Computed values

Within rev-vdW-DF2, CdIn2GeSb2As2 (space group Fmm2) (remark: doubtful: it includes the strain energy of another functional's geometry) is found to have an energy of mixing ΔE_mix (reference states: CdIn₂GeAs₄ and CdIn₂GeSb₄, both in space group I-42m) of 19.93 meV/atom.